{"compound": "LaAc2GaN3", "space_group": "Cmc21", "method": "r2SCAN", "net magnetic moment [μB per atom]": 0.0}
{"compound": "PtKCsTe2Se", "space_group": "P-1", "method": "HSE06", "theoretical least direct gap [eV]": 1.61, "theoretical band gap with spin-orbit coupling [eV]": 1.56}
{"compound": "titanium tantalum oxide (TiTa2O3)", "space_group": "P4/mmm", "method": "r2SCAN", "bulk modulus [GPa]": 266}
{"compound": "tantalum molybdenum sulfide (Ta3MoS6)", "space_group": "P63/mcm", "system": "(11-24)-oriented surface", "method": "r2SCAN+rVV10", "surface energy [J/m²]": 1.5}
{"compound": "K2W2O7", "space_group": "P21/c", "method": "r2SCAN", "shear modulus [GPa]": 32, "Young's modulus [GPa]": 82}
{"compound": "Zr2GeSeS4", "space_group": "P3m1", "method": "HSE06", "theoretical least direct gap [eV]": 1.54, "theoretical band gap with spin-orbit coupling [eV]": 0.92, "density [g/cm³]": 3.59, "energy above competing phases [meV/atom]": 20}
{"compound": "barium hafnium titanium oxide (Ba6Hf5TiO18)", "space_group": "Amm2", "method": "r2SCAN", "formation energy [eV per atom]": -3.6}
{"compound": "CaY3CuAu3Si4", "space_group": "Cmcm", "system": "neutral Cu vacancy", "method": "r2SCAN", "change of the net moment by a vacancy [μB]": 0.00}
{"compound": "cadmium zinc aluminum selenide (Cd3Zn7Al4Se15)", "space_group": "P1", "method": "DD-r2SCANH with spin-orbit coupling", "excess of the least direct gap over the band gap by DD-r2SCANH [eV]": 0.16}
{"compound": "LiSi2N3", "space_group": "Cmc21", "method": "r2SCAN", "density [g/cm³]": 3.00, "energy above competing phases [meV/atom]": -108, "cohesive energy [eV/atom]": 5.54}
{"compound": "RePt2", "space_group": "P-3m1", "method": "r2SCAN+rVV10", "shear modulus [GPa]": 119, "Young's modulus [GPa]": 317}
{"compound": "Mg5RhPd5Pb intermetallic", "space_group": "Cmmm", "method": "r2SCAN", "density [g/cm³]": 8.22, "cohesive energy [eV/atom]": 3.69, "states at Fermi level [per eV per atom]": 0.402}
{"compound": "Mg4Zr5 intermetallic", "space_group": "P63mc", "method": "a learned potential, on a structure that the potential relaxed and DFT didn't", "volume by a learned potential, on a structure that it relaxed and DFT didn't [Å³ per atom]": 22.55, "formation energy by a learned potential, on a structure that it relaxed and DFT didn't [eV per atom]": 0.044, "energy above rivals by a learned potential, on a structure that it relaxed and DFT didn't [meV per atom]": 50}
{"compound": "SrMn4P6O24", "space_group": "R-3", "method": "HSE06", "theoretical least direct gap [eV]": 3.26, "density [g/cm³]": 3.52, "energy above competing phases [meV/atom]": 50}
{"compound": "lanthanum iridium indium nitride (LaIr2InN)", "space_group": "Cmcm", "system": "(0 3 1)-oriented surface", "method": "r2SCAN", "surface energy [J/m²]": 1.2}
{"compound": "copper telluride (CuTe)", "space_group": "P3m1", "system": "(0001)-oriented surface", "method": "r2SCAN+rVV10", "surface energy [J/m²]": 0.3}